Simulation summary

[GGA-PBEsol] alpha-cristobalite SiO2 (101) surface carrying 4.9 × 10¹⁴ single silanols/cm², band of the antisymmetric Ir-C stretch of CH bonded to two C and Ir (mixed with the skeletal bend at CH bonded to two C and Ir; one mode per cell) at the reacting site after the step O-H* + Ir(MeCp)(chd) → O-Ir(chd)* + MeCpH (chd = 1,3-cyclohexadiene), simulation cell of 1.6 nm² (remark: such values missed their lab check in r2SCAN+rVV10; the product may have lower forms): harmonic wavenumber = 468 cm-1